With DFT (PBE), we obtain for LaCoTeO6 (P-31c) a net magnetic moment μ of 0.00 Bohr magnetons per atom.
Calculations on β-PtI2 (P21/c) with r2SCAN+rVV10 yield a net magnetic moment μ of 0.00 Bohr magnetons per atom.